Computed values

InGa3P3As (Cm)
functional: optB88-vdW
ΔHf: -0.34 eV per atom

CsNaCl2 (R-3m)
functional: DFT-PBE
ΔHf: -1.87 eV per atom

PtPdAu2 (P2/m)
functional: rSCAN
remark: doubtful: it includes the strain energy of another functional's geometry
ΔHf: -0.02 eV per atom

Hf3CN2 (Cmcm)
functional: r2SCAN+rVV10
remark: doubtful: it includes the strain energy of another functional's geometry
ΔHf: -1.84 eV per atom

Hf2NbNiSi4 (Pm)
functional: PET-OMat-S (machine-learned potential)
ΔHf: -0.50 eV per atom

ReSSe (P-6m2)
functional: r2SCAN+rVV10
remark: doubtful: it includes the strain energy of another functional's geometry
ΔHf: -0.24 eV per atom

MgGd3Ni14 (R3m)
functional: PBE+U
ΔHf: -0.32 eV per atom

CrCoB8 (C2/m)
functional: PET-OMat-S (machine-learned potential)
ΔHf: -0.14 eV per atom

inverse Heusler Mn2CoAl
functional: MACE-MPA-0 (machine-learned potential)
ΔHf: -0.25 eV per atom

ScTaFe4 (P63mc)
functional: PET-OMat-S (machine-learned potential)
ΔHf: -0.21 eV per atom

TaNb2N3 (Cmcm), Cmcm chemical order, 44% hetero-pairs
functional: MACE-MPA-0 (machine-learned potential)
ΔHf: -1.10 eV per atom

A15 V3Au
functional: DFT-PBEsol
ΔHf: -0.09 eV per atom